First-principles data

LN-type ZnTiO3, under uniaxial strain of +1.6% in the [1-100] direction; DD-RSH-CAM; calculated minimum direct band gap 5.860 eV [experimental value: unstrained ZnTiO3 (R-3): band gap = 3.06 eV]